HSE06 gives a (100)-oriented film of C1 Ga2 Ta4 (about 7 Å thick (on the ordered crystal's own axes), with Zr for the outermost Ta) a work function Φ of 3.96 eV.

PBEsol gives K2PbW2O8 (R-3m) a formation energy from the elements of -2.08 eV/atom.

HSE06 predicts that the (11-20) surface of MnNiSn (P63/mmc) (6.5 Å film) has a calculated electronic band gap of 0.00 eV.

PET-OMAD-S (machine-learned potential) gives hexagonal Al1 Mg3 Pt2 Y3 (P6̄2m) a VRH shear modulus G of 24.71 GPa, a Hill-averaged Young's modulus of 66.63 GPa, a second-order elastic constant C11 of 102.8 GPa, a second-order elastic constant C12 of 49.08 GPa, a second-order elastic constant C13 of 67.91 GPa and a second-order elastic constant C33 of 83.16 GPa.

PET-OMat-S (machine-learned potential) gives the (110) surface of Fe5Pt4Ni (Pmmm) (4.3 Å film) an E_surf of 1.73 J/m^2.

SevenNet-0 (machine-learned potential) gives S-site O (O(S)) in orthorhombic Cu3 Nb1 S2 Te2 (Cmm2) (1 in 8) an energy of substitution of -0.71 eV.

HLE16 predicts that the (101̄0) hexagonal Mg1 S1 Se1 Zn1 surface (P6₃mc) (3.5 Å film) has an IP of 7.20 eV.

HSE06 predicts that the (101̄0) rhombohedral Al1 Cu2 Ir1 Sc4 surface (R3̄m) (5.3 Å film) has a work function Φ of 3.40 eV.

WC gives neutral interstitial C (Cᵢ) in cubic Pt12 W1 (Im3̄) (26-atom cell) a N(E) within ~0.4 eV of E_F of 0.993 states/eV per atom.

PBEsol gives orthorhombic In2 La3 (Immm) a lattice constant a of 5.259 Å, a lattice constant b of 7.369 Å, a c-axis length of 7.868 Å, a crystal density of 7.040 g cm⁻³, an average nearest-neighbor distance of 3.078 Å and a mean separation ⟨d⟩ between lanthanum and its 9 closest neighbors of 3.425 Å.

r2SCAN gives a neutral La interstitial in Ba3LaAg4 (P4/mmm) (32-atom cell) a maximum host-atom displacement Δr_max of 1.284 Å.

Experiment gives Zn2SiO4 (willemite, R-3) a band gap of 5.4 eV. WC gives zinc silicate phase II a calculated width of the largest electronic gap close to E_F of 2.754 eV and a calculated HOMO-LUMO energy gap ΔE_HL of 2.754 eV.